First-principles data

According to DD-PBE0 on HSE06 geometries, chlorine substituting for carbon neighboring a silicon monovacancy (Cl_C–V_Si) in 4H-SiC (4H polytype, charge +2, spin 3/2, on the hexagonal site of Si and the quasi-cubic site of C, about Cs symmetry, nucleus: Cl with 3 Si at 2.29 to 2.34 Å, part of the defect, 3.04 Å from the atom with the most spin) (remark: a state with opposed spins is lower; the ground state is unsure; the isotropic part lacks core polarization) has a ³⁵Cl isotropic hyperfine coupling constant of 17.7 MHz and a ³⁵Cl dipolar hyperfine constant T (A∥ = a_iso + 2T) of 2.05 MHz.